Computed values

When Nb₂Ta₂CN₃ (P4/mmm) (pressure: 8 GPa) is calculated with DFT (PBE), the density of states within about 0.2 eV of the Fermi level is 0.464 states/eV per atom.